Calculated properties

At the GW (G0W0@HSE06) level, Sc2Ga2GeO8 (No. 12) shows a theoretical largest gap near EF of 5.691 eV and a theoretical E_gap (HOMO-LUMO) of 5.691 eV.

Experiment gives Sr3V2O8 (rhombohedral, R-3m) an optical gap of 3.85 eV (fundamental absorption boundary, optical absorption). According to BLYP, Sr3V2O8 (No. 5) has a theoretical VBM–CBM gap of 3.72 eV.

At the DFT-PBEsol level, Pb incorporated on the Bi sublattice in MnBiNbO5 (No. 1) (1 in 4) shows a net spin magnetization integrated over the cell of 1 Bohr magnetons and a highest spin moment of any atom of 4.087 Bohr magnetons.

According to DFT-r2SCAN, the (100) surface of SrNiGa3 (I4mm) (8.5 Å film) has a WF of 3.73 eV.

According to DFT-PBEsol, Ti2CrTa3C6 (No. 12) has a lattice constant a of 15.86 angstrom, a lattice constant b of 3.093 angstrom and a length of lattice vector c of 5.284 angstrom.

At the r2SCAN+rVV10 level, Pd substituting for Ni in PtNiCu3 (C2) (1 in 7) shows a density of states within about 0.4 eV of the Fermi energy of 0.832 states/eV per atom.

In experiments on Na4MgSi2Se6 (C2), the band gap is 2.85 eV (monoclinic). According to DFT-PBEsol, Na4MgSi2Se6 (No. 5) has a theoretical largest gap near EF of 2.768 eV and a theoretical E_gap (HOMO-LUMO) of 2.768 eV.

According to GAM, Mn2Co2SiGe (No. 31) (remark: doubtful: it includes the strain energy of another functional's geometry) has a formation enthalpy of -0.44 eV atom⁻¹.

According to WC, SrMg2Ag (Cmcm) has a density of states within about 0.2 eV of the Fermi energy of 0.590 states/eV per atom.

According to DFT-HSE06, Au2Ag2GaSn7 (No. 8) (close pair) has a density of states within about 0.4 eV of the Fermi energy of 0.361 states/eV per atom.

According to DFT-r2SCAN, Mg incorporated on the Fe sublattice in Fr3FeF6 (No. 225) (1 in 4) has a lattice constant a of 9.619 angstrom, a ⟨dNN⟩ (dopant site, 6-fold coordination) of 1.998 angstrom and an atomic volume change ΔΩ/Ω0 of -0.498 %.

According to SevenNet-l3i5 (machine-learned potential), S incorporated on the O sublattice (next to 2 Sn and 2 Zn) in Zn4HfSnO8 (No. 10) (1 in 16) has a substitutional energy of 2.70 eV.

According to DFT-r2SCAN, Hg5Zn3Te8 (P1) has a lattice constant a of 4.512 angstrom, a lattice constant b of 10.13 angstrom and a length of lattice vector c of 11.96 angstrom.

At the DFT (LDA) level, a neutral Se antisite on the S site in Cd2HgS2Se (No. 119) (30-atom cell, from the pure elements) (remark: doubtful: it includes the strain energy of another functional's geometry) shows a formation energy E_f of 0.09 eV.

According to r2SCAN+D3(BJ), VSn2Se6 (C2/m) has a formation enthalpy of -0.51 eV atom⁻¹.

At the WC level, Cd substituting for Si (site 2 of 2) in FeSi2 (Cmce) (6.25% Cd) (remark: doubtful: the moment doesn't fit the electron count, so bands are partly filled on this k-mesh) shows a net spin magnetization integrated over the cell of 1.835 Bohr magnetons and a highest spin moment of any atom of 0.754 Bohr magnetons.